{"formula": "gas-phase ligand exchange TaH3Cp2 + AlCl3 → TaH2Cp2Cl + AlHCl2", "xc": "ωB97X-D3(BJ)", "Ta-Cl distance (new bond in the first product) [Å]": 2.49, "Ta-Cl Mayer bond order (new bond in the first product)": 0.84, "Hirshfeld charge on the Ta in the first product [e]": 0.35, "Al-H distance (new bond in the second product) [Å]": 1.56, "Al-H Mayer bond order (new bond in the second product)": 0.96, "Hirshfeld charge on the Al in the second product [e]": 0.54}
{"formula": "the gas-phase protolysis TaCl5 + HBr → TaBrCl4 + HCl", "xc": "ωB97X-D3(BJ)", "Ta-Cl distance (reacting bond in the first reactant) [Å]": 2.27, "Ta-Cl Mayer bond order (reacting bond in the first reactant)": 1.22, "Hirshfeld charge on the Ta in the first reactant [e]": 0.61, "H-Br distance (reacting bond in the second reactant) [Å]": 1.42, "H-Br Mayer bond order (reacting bond in the second reactant)": 0.99}